4H-SiC, complex of a B-for-Si substitution and a C interstitial, 4H polytype, charge 0, spin 1/2, on the hexagonal site of Si, about Cs symmetry, nucleus: C with 1 B at 1.58 Å and 3 Si at 1.86 to 1.95 Å, 2.49 Å from the atom with the most spin, mean of 2 alike by r2SCAN on HSE06 geometries (remark: in a test radical the isotropic part was over 25% off the all-electron value) → isotropic ¹³C hyperfine coupling a 50.4 MHz, axial ¹³C hyperfine coupling b (A∥ = a + 2b) 3.44 MHz